LDA gives V5B2Si (space group I4/mcm) (-0.8% biaxial strain in the (100) plane) a density of states within about 0.4 eV of the Fermi level of 0.487 states/eV per atom.
PBE gives ordered Hf₀.₅Ti₀.₅N (space group P4/mmm) (with the lattice vectors of HfZrN₂) an elastic Debye temperature of 548.9 K.
PET-OMat-S (machine-learned potential) gives L11 NiCu (space group R3̄m) a volume of 11 Å³ per atom.
PBEsol predicts that Li₂SnO₂ (space group P3̄m1) has an electron effective mass of 0.52 electron masses.